First-principles data

HfRh6Sn (P4/mmm, #123); LDA (remark: doubtful: it includes the strain energy of another functional's geometry); formation energy from the elements -0.51 eV atom⁻¹